Calculated properties

At the DFT-PBEsol level, Y₂Zr₄Pt₅Rh (No. 139) shows a transverse speed of sound in a polycrystal of 1.800 km/s and an elastic Debye temperature of 226.6 K.
At the mBEEF level, barium zincate (BaZnO₂) (No. 63) (biaxially strained by +2% in the (010) plane) shows an energy relative to the unstrained cell of 6.231 meV/atom and a mean in-plane stress, positive in tension of 2.949 GPa.
According to DFT-r2SCAN, WTa2Mo3 (Cmm2) has a computed band gap of 0.00 eV.
At the PET-OMAD-S (machine-learned potential) level, half-Heusler ZrIrAs shows a bulk modulus of 151 GPa.
According to DFT-PBEsol, LiAuPbTe₂ (No. 13) has a hole mass (harmonic mean over directions) of 0.374 m_e, a shear modulus (Hill average) of 9.64 GPa, a Young's modulus (Hill average) of 25.97 GPa, a highest zone-centre vibration of the computed cell of 252.1 cm⁻¹, a Poisson's ratio (Hill average) of 0.347 and a longitudinal speed of sound in a polycrystal of 2.296 km/s.
According to DFT-PBEsol, K₂MoOBr₅ (No. 107) has a volume of 29.4 Å³/atom.
At the DFT-PBEsol level, Li₃LaP₂ (No. 164) shows a volume of 17.3 Å³/atom.
At the DFT-HSE06 level, Al₇N₂P₅ (No. 160) (fixed Ga₇N₂P₅ cell) shows a computed smallest direct gap of 1.059 eV.